Simulation summary

- SnGeSi4 in I-4m2, neutral Ge-on-Sn antisite, 30-atom cell: r2SCAN+SOC calculated widest gap near the Fermi level 0.489 eV, calculated gap between filled and empty levels 0.489 eV
- V3Fe2 in P4/mmm: SevenNet-0 (machine-learned potential) volume 12.2 Å³ per atom
- K2Sn2S5 in C2/c, Se at the S position (site 1 of 3), substituted fraction x = 1/20: DFT (LDA) (remark: doubtful: it includes the strain energy of another functional's geometry) substitution energy 0.22 eV
- (0 1 0) MgNiIn surface in Pnma, slab thickness = 10.7 Å: HSE03 density of states within about 0.2 eV of the Fermi level 0.424 states/eV per atom
- (0 0 1) CaPdIn2 surface in Cmcm, slab thickness = 3.9 Å: DFT (r2SCAN) work function 3.67 eV
- V4Ru4Ni5 in I4/m, (100) surface, 4.6 Å film: hybrid DFT (HSE06) work function 4.23 eV
- (10-10) TaMo5 surface in P-3m1, slab thickness = 7.7 Å: DFT (r2SCAN) work function 4.17 eV
- Sc3HfAl8 in Cm, neutral Sc vacancy (next to 12 Al, 1 Hf and 3 Sc), calculated in a cell of 36 atoms: hybrid DFT (HSE06) density of states within about 0.4 eV of the Fermi level 0.386 states/eV per atom
- IrNi2 in I4/mmm: OFR2 (remark: doubtful: it includes the strain energy of another functional's geometry) energy of formation 0.06 eV per atom
- MgLaPt4Al2 in R-3m, neutral La-on-Mg antisite, 32-atom cell, from the pure elements: MS-B86bl (remark: doubtful: it includes the strain energy of another functional's geometry) defect formation energy 2.29 eV
- (11-20) PdNi3GeSi surface in P3m1, slab thickness = 4.0 Å: DFT (r2SCAN) density of states within about 0.2 eV of the Fermi level 0.950 states/eV per atom
- (1 1 0) RuPdGa2 surface in P4/mmm, slab thickness = 8.6 Å: DFT (r2SCAN) mean distance to the nearest neighbour 2.553 Å, distance between the film's outermost nuclei 6.643 Å, shortest distance between two atoms 2.504 Å
- In3AlAs2Sb2 in Amm2, neutral Sb vacancy, 32-atom cell: DFT (r2SCAN) mean outward shift of the defect site's first shell of neighbours -0.216 Å, largest shift of a host atom 0.630 Å
- (0 1 0) HfTaNiSi2 surface in C2/m, slab thickness = 7.6 Å: DFT (r2SCAN) mean distance to the nearest neighbour 2.402 Å, distance between the film's outermost nuclei 6.100 Å, shortest distance between two atoms 2.191 Å
- (0 1 0) Mg2HgS3 surface in Fdd2, slab thickness = 12.1 Å: hybrid DFT (HSE06) calculated band gap 3.06 eV
- Sc6Al2O in Fm-3m, S substituting for O, 1 in 4: optB86b-vdW density of states within about 0.4 eV of the Fermi level 0.990 states/eV per atom
- (1 0 0) ordered SrSe0.8Te0.2 surface in I4/m, slab thickness = 5.0 Å: hybrid DFT (HSE06) surface energy 0.49 J/m²
- (0 1 0) LaO2 surface in Immm, slab thickness = 13.2 Å: HSE12+SOC calculated smallest direct gap 5.171 eV
- Fr2CuF6 in Fm-3m, Ag at the Cu position, substituted fraction x = 1/4: DFT (r2SCAN) lattice constant a 9.157 Å, mean distance from the doped site to its 6 nearest neighbours 1.933 Å, change in volume per atom 1.105 %
- CaRh3Sn2 in P6mm, neutral Sn antisite on the Rh site, calculated in a cell of 36 atoms: DFT (PBEsol) density of states within about 0.4 eV of the Fermi level 0.429 states/eV per atom
- RhNi2Te6 in P-31m: DFT (PBEsol) volume 22.4 Å³ per atom
- Ca2AgPdZn in C2/c: DFT (r2SCAN) density 5.345 g/cm³, mean distance to the nearest neighbour 2.780 Å, lattice constant a 10.00 Å, lattice constant b 5.674 Å, lattice constant c 8.808 Å, β of the conventional cell 116.5 °
- Ca2CuZn4Si3 in C222, Sb at the Si position (4-fold site), substituted fraction x = 1/9: vdW-DF-cx density of states within about 0.4 eV of the Fermi level 0.260 states/eV per atom
- Mg2Zn5O7 in Imm2, Al substituting for Zn (site 1 of 3), 1 in 10: PET-OMat-S (machine-learned potential) substitution energy -2.52 eV